{"formula": "GdBiTaV5O18", "sg": "P1", "xc": "r2SCAN meta-GGA", "G [GPa]": 15, "Young's modulus (Y) [GPa]": 39}
{"formula": "Cd15SnTe16", "sg": "I-43m", "xc": "r²SCAN+rVV10", "theoretical density [g/cc]": 5.67, "cohesive energy [eV/atom]": 2.45}
{"formula": "Lu4TaC4", "sg": "C2/m", "xc": "r2SCAN meta-GGA", "average volume per atom [A^3/atom]": 15}
{"formula": "LiScSe2", "sg": "R-3m", "case": "neutral selenium vacancy, Se-rich regime", "xc": "r²SCAN+rVV10", "E_form [eV]": 4.3}
{"formula": "CaCuF4", "sg": "I4/mcm", "xc": "HSE06 hybrid DFT", "calculated band-gap energy [eV]": 5.6}
{"formula": "Ba7Ta6O21", "sg": "R-3m", "xc": "r²SCAN+rVV10", "theoretical density [g/cc]": 8.30, "energy above the convex hull of competing phases [meV atom⁻¹]": 8, "cohesive energy [eV/atom]": 7.02, "N(E_F) [per eV per atom]": 0.12}
{"formula": "Li29MgZnO(CN2)15(NH2)", "sg": "Cm", "xc": "r2SCAN meta-GGA", "bulk elastic modulus [GPa]": 50}
{"formula": "LaAlBr6", "sg": "Pnna", "xc": "r2SCAN meta-GGA", "G [GPa]": 3, "Young's modulus (Y) [GPa]": 8}
{"formula": "Ni2PtGa3", "sg": "Cmmm", "xc": "DFT (PBEsol)", "net magnetization [Bohr magnetons per atom]": 0.0}
{"formula": "LiMgCdGaO4", "sg": "Pc", "xc": "HSE06 hybrid DFT", "calculated minimum direct band gap [eV]": 3.83}
{"formula": "Ba4Tb8Rh14Ir9", "sg": "P2/m", "case": "(001) surface", "xc": "r2SCAN meta-GGA", "specific surface energy [J m⁻²]": 0.5}
{"formula": "CsYCu2OI4", "sg": "C2/m", "xc": "r2SCAN meta-GGA", "calculated band-gap energy [eV]": 2.1}
{"formula": "CsBe4P3", "sg": "P4/mmm", "case": "phosphorus vacancy", "xc": "the study of a defect in DD-RSH-CAM (with r²SCAN's lattice and size correction)", "DD-RSH-CAM donor transition level below the conduction band minimum [eV]": 0.30, "acceptor charge transition level (CTL) of the defect above E_V in DD-RSH-CAM [eV]": 1.50, "depth of the deepest anion vacancy level from the nearest band edge (DD-RSH-CAM) [eV]": 0.30}
{"formula": "NiPd4Pt8Al", "sg": "Amm2", "xc": "r2SCAN meta-GGA", "average volume per atom [A^3/atom]": 15}
{"formula": "Sr2Ga", "sg": "Pnma", "case": "(001) surface", "xc": "r2SCAN meta-GGA", "r²SCAN adsorption energy E_ads of molecularly adsorbed CH4 [eV]": -0.12}
{"formula": "Y2CdSe4", "sg": "Imma", "case": "(001) surface", "xc": "r²SCAN+rVV10", "remark": "may be polar", "specific surface energy [J m⁻²]": 0.6}